Simulation summary

Formula  Symmetry  Theory  Remark  Activation energy for dissociative chemisorption of H2(g) (ML potential energies and geometries) [eV]  Transition-state energy for H2 dissociation (MLIP energies and geometries) [eV]  E_ads(dissociated H2, adjacent fragments, MLIP//MLIP) [eV]
NiPdGe(001) surface  P4/nmm, No. 129  PET-MAD, on structures that it relaxed and DFT didn't  on (001), next to Pd  1.10  1.10  0.88